| Crystal | Space group | Case | Method | Remark | Result | observed |
|---|---|---|---|---|---|---|
| Ag$_3$Cu$_3$Ga$_2$ | Pmmm, orthorhombic | - | BEEF-vdW | - | density of states within about 0.2 eV of the Fermi level 0.299 states/eV per atom | - |
| Z-phase CrNNb | - | - | SOGGA | - | density of states within about 0.2 eV of the Fermi level 0.374 states/eV per atom | - |
| Al$_5$CoNiTa | Pmm2, orthorhombic | - | DFT-r2SCAN | - | density of states within about 0.2 eV of the Fermi level 0.440 states/eV per atom; shear modulus (Hill average) 87.02 GPa; Young's modulus (Hill average) 219.1 GPa; Poisson's ratio (Hill average) 0.259; longitudinal speed of sound in a polycrystal 6.404 km/s; transverse speed of sound in a polycrystal 3.654 km/s | - |
| C$_2$GaInNb$_4$ | P$\bar{6}$m2, hexagonal | (0001)-plane biaxial strain: -2.4% | TM | - | density of states within about 0.2 eV of the Fermi level 0.428 states/eV per atom | - |
| Sr2Zn2InGa5 | C2 | - | DFT (LDA) | - | density of states within about 0.2 eV of the Fermi level 0.348 states/eV per atom | - |
| NiAg3 | I4/mmm | - | rMS-RPBEl | doubtful: the average over energy may be far from the value at the Fermi level itself, and can even change the other way | density of states within about 0.2 eV of the Fermi level 0.522 states/eV per atom | - |
| Ni$_6$TaV | Pmm2, orthorhombic | (010)-plane biaxial strain: +1.2% | DFT-PBEsol | - | density of states within about 0.2 eV of the Fermi level 0.759 states/eV per atom; energy relative to the unstrained cell 4.361 meV/atom; mean in-plane stress, positive in tension 5.144 GPa | - |
| triiron aluminide | Fm$\bar{3}$m, cubic | (111)-plane biaxial strain: -1% | DFT (LDA) | - | density of states within about 0.2 eV of the Fermi level 1.237 states/eV per atom; mean Fermi velocity 1.545 10⁵ m/s; spin polarisation near the Fermi level 50.32 %; largest spin moment on one atom 2.120 μB | unstrained Fe3Al (Fm-3m): ordered moment 2.14 μB (for Fe, Fe I site) |